Q: What does r2SCAN+D3(BJ) give for Sr-site In (In_{Sr}) in strontium orthostannate (Sr₂SnO₄) (space group Cmce) (1 in every 8 substituted)?
A: The net spin magnetisation per cell is 1 μB and the largest atomic spin magnetic moment is 0.174 μB.

Q: What does r2SCAN+D3(BJ)-ATM give for the (110) surface of Au3Sn2Sb (space group C2/c) (13.1 Å film)?
A: The electron work function is 4.45 eV.

Q: What does GGA-PBEsol give for a (100)-oriented surface of neptunium (Np) (space group P4/nmm) (4.6 Å thick)?
A: The specific surface energy is 2.23 J m⁻².

Q: What does GW (G₀W₀@r2SCAN) give for Sn-site Si (Si_{Sn}) in pyrochlore lanthanum stannate (1 in every 8 substituted)?
A: The calculated largest eigenvalue gap in the neighborhood of the Fermi level is 4.669 eV and the calculated E_LUMO − E_HOMO is 4.669 eV.
When undoped La2Sn2O7 (pyrochlore, Fd-3m) is measured, the band gap is 4.5 eV.